Computed values

When randomly distributed Pd_W substitutional defects in W (Im-3m) (N_defects/N_sites = 12.0/100, static ions, directional average) is calculated with LDA + Kubo-Greenwood on PBEsol geometries, the residual electrical resistivity is 64.5 μΩ cm and the ρ_res/c (c = defect concentration) is 5.4 μΩ cm per % of sites.

When atomic site-swapping disorder in Ru2Al3 (I4/mmm) (LRO parameter S = 0.90 (S = 1 ordered, S = 0 random), ferromagnetic starting moments, static lattice, direction-averaged, two-current model with spin channels in parallel) is calculated with LDA + Kubo-Greenwood on PBEsol geometries (remark: not checked against measurements; spin mixing could raise it; relaxed without spin), the residual electrical resistivity is 203 μΩ cm.

When randomly distributed Ni_Ti substitutional defects in TiSi2 (Fddd) (c = 2.9/100 per lattice site, or 9% relative to Ti sites only, static ions, directional average) is calculated with LDA + Kubo-Greenwood on PBEsol geometries, the residual electrical resistivity is 114 μΩ cm and the ρ_res/c (c = defect concentration) is 40 μΩ cm per % of sites.